DFT results

| formula | theory | remark | reaction enthalpy ΔHr (298 K) [kJ/mol] | ΔrG(100 °C, 1 bar) [kJ/mol] | ΔrG(200 °C, 1 bar) [kJ/mol] | ΔrG(300 °C, 1 bar) [kJ/mol] | ΔrG(400 °C, 1 bar) [kJ/mol] |
|---|---|---|---|---|---|---|---|
| gas-phase ligand exchange Nb((CH3)3CN)(N(CH3)2)3 + AlH(CH3)2 → NbH((CH3)3CN)(N(CH3)2)2 + Al(N(CH3)2)(CH3)2 | ωB97M-V//ωB97X-D3(BJ) | not checked against measurements | -12.0 | -18.4 | -20.5 | -22.6 | -24.7 |